r²SCAN+rVV10 predicts that the etch step (*Ge)2(*GeH)Si(OH) + HF(g) + HF(g) → (*Ge)2SiF(OH) + *GeH2 + HF(g) (HF breaking the Si-Ge dimer bond, with a second HF as the proton's relay) on Si0.5Ge0.5(100), with OH on each dimer's Si and H on its Ge, on alternate sides of the row (at the Si that starts bonded to O at 1.66, Ge at 2.39, Ge at 2.39 and Ge at 2.46 Å, whose 2.46 Å bond breaks, 1.22 nm² cell) (remark: one random arrangement of the alloy) has a newly formed Si–F bond distance in the product state of 1.61 Å and a newly formed Ge–H bond distance in the product state of 1.53 Å.

r²SCAN+rVV10 gives the etch step (*NH)2(*O)Si(OH) + HF(g) + H2O(g) → (*NH)2SiF(OH) + *OH + H2O(g) (HF breaking the Si-O back bond, with H2O as the proton's relay) on Si2N2O (amorphous, surface groups per nm²: 1.7 NH2, 3.4 OH, 3.4 NH) (at the Si atom initially bonded to two O (1.62, 1.66 Å) and two N (1.70, 1.73 Å), 1.66 Å bond cleaved, 1.18 nm² surface cell) (remark: its edge-sharing tetrahedra may be unusually reactive; one patch of a glass that a learned potential made; one site of one small amorphous model; the surface is metastable, as it has a lower form) a newly formed Si–F bond distance in the product state of 1.59 Å and a newly formed O–H bond distance in the product state of 0.99 Å.